First-principles data

Within G0W0+BSE, a sheet of ScSeCl (Pmmn) (1L) is found to have an Eb (lowest direct exciton) of 0.792 eV. Within HSE06+BSE, the (110) surface of LiCl (F-43m) (3.8 Å film) is found to have an Eb (lowest direct exciton) of 2.926 eV and a photon energy of the first optically allowed exciton resonance of 4.421 eV.